Simulation summary

[HSE] KCoO2 in I-42d: calculated least direct gap = 2.77 eV